Simulation summary

Task: estimate the HSE result for a (110) film of YScIrZn (about 10 Å thick, with Zr for the outermost Sc).
Answer: work function 3.47 eV

Q: What does HSE give for Fe₄Pt₅Ni(101) surface (P4/mmm, tetragonal) (film thickness 10.6 Å) (remark: doubtful: the cells may be in different spin or electronic states, so their differences needn't come from the stated change)?
A: The net magnetic moment is 1.64 μB per atom.

Task: estimate the GGA-PBEsol result for S at the Se position (S_Se) (3-fold site) in a sheet of ordered BiSbSe₁.₅Te₁.₅ (1 of 6 replaced) (remark: doubtful).
Answer: ionization potential 5.37 eV

Q: What does HSE give for Ta3N5 (Cmcm)?
A: The calculated band gap is 2.21 eV.

Q: What does r2SCAN+D3(BJ) give for neutral C at an interstitial site (Cᵢ) in Y₆Rh₅Ga (C2/m, monoclinic) (24-atom host supercell, chemical potentials taken from the elemental phases) (remark: doubtful: it includes the strain energy of another functional's geometry)?
A: The formation energy is 0.60 eV.

Task: estimate the HSE result for Au₅Ga₂Ge₂ (C2/m, monoclinic).
Answer: calculated band gap 0.00 eV

Q: What does PET-OMAD-S (machine-learned potential) give for Ti₅NbNi₆Ag₃ (Cm, monoclinic) (two widely spaced dopants) (remark: doubtful)?
A: The interaction energy of the pair (negative for attraction) is -0.011 eV.

In the lab, undoped Ga2O3 (monoclinic, C2/m) shows a band gap of 4.9 eV.
Q: What does HSE give for neutral F at an interstitial site (Fᵢ) in Ga₂O₃ (gallia) (P6₃/mmc, hexagonal) (cell size N_atoms = 40)?
A: The calculated widest gap near the Fermi level is 2.025 eV, the calculated gap between filled and empty levels is 2.025 eV, the net spin moment of the cell is 1 μB and the largest spin moment on one atom is 0.657 μB.

Q: What does revPBE0 give for Ni at the Cu position (Ni_Cu) (site 3 of 3) in Cu₃Ga₃Se₂Te₄ (C2, monoclinic) (16.7% Ni doping)?
A: The calculated widest gap near the Fermi level is 1.799 eV, the calculated gap between filled and empty levels is 1.799 eV, the net spin moment of the cell is 1 μB and the largest spin moment on one atom is 0.956 μB.

Q: What does MACE-MPA-0 (machine-learned potential) give for S substituting for N (next to 4 Sc and 1 Y) in YSc2N3 (Cmcm) (1 in 18)?
A: The substitution energy is 0.34 eV.

Q: What does LDA give for a two-dimensional crystal of Na₂ZrCl₆ (sodium hexachlorozirconate(IV)) (R3̄, rhombohedral) (number of layers: 4)?
A: The ionization potential is 8.15 eV.

Q: What does MGGAC give for Ge at the Si position (Ge_Si) in wurtzite carborundum (1 of 24 replaced)?
A: The median energy of the optical transitions is 8.553 eV.

Q: What does LDA give for BaSrMgSi₂O₇ (P2₁, monoclinic)?
A: The calculated band gap is 4.45 eV.

As measured, Al3Ni2 (P-3m1) has a = 4.04, c = 4.9 Å (D5_13 type).
Task: estimate the r²SCAN result for δ-Al₃Ni₂.
Answer: lattice constant a 3.996 Å and lattice constant c 4.875 Å

Q: What does GGA-PBEsol give for a neutral W vacancy in InWO4F (C2/m) (42-atom cell, from the pure elements) (remark: doubtful: this method may have relaxed the cell to another structure than the given one)?
A: The formation energy is 17.57 eV.

Task: estimate the r²SCAN result for CoPt₅(010) surface (Cmmm, orthorhombic) (film thickness 5.8 Å).
Answer: mean distance to the nearest neighbour 2.674 Å, distance between the film's outermost nuclei 3.689 Å and shortest distance between two atoms 2.672 Å

Q: What does BEEF-vdW give for Sr at the La position (Sr_La) in La₂Ru₃Ni (R3̄m, rhombohedral) (1 of 8 replaced) (remark: doubtful: it includes the strain energy of another functional's geometry)?
A: The substitution energy is 1.26 eV.

Task: estimate the HSE result for Co substituting for Al (6-fold site) in Bi2Al4O9 (Pbam) (1 in 8).
Answer: calculated widest gap near the Fermi level 3.906 eV and calculated gap between filled and empty levels 3.906 eV

Q: What does PET-OMAD-S (machine-learned potential) give for Mg₂CdSe₂Te(100) surface (Cmc2₁, orthorhombic) (film thickness 6.5 Å)?
A: The surface energy is 0.43 J/m².

Task: estimate the HSE06+D3(BJ) result for Bi substituting for Zr in Hf3ZrS7Te (P3m1) (1 in 4).
Answer: substitution energy 4.56 eV

Task: estimate the LDA result for TiNiGeSi(100) surface (Pmn2₁, orthorhombic) (film thickness 3.8 Å).
Answer: density of states within about 0.2 eV of the Fermi level 0.666 states/eV per atom

Task: estimate the HSE result for neutral H at an interstitial site (Hᵢ) in Y₃GeTe₂ (P3̄m1, trigonal) (cell size N_atoms = 24).
Answer: density of states within about 0.4 eV of the Fermi level 0.265 states/eV per atom

Q: What does HSE12+SOC give for a (112̄0)-oriented slab of Ba₆Pd₂Zn (around 8 Å in thickness, indices relative to the ordered structure's axes, outermost Ba exchanged for Ca)?
A: The electron affinity is 2.43 eV.

Task: estimate the HSE result for a (101)-oriented slab of Ag₂In (film thickness ~8 Å, {610}-oriented with respect to the parent cubic axes, Au in place of the outermost In).
Answer: work function 4.29 eV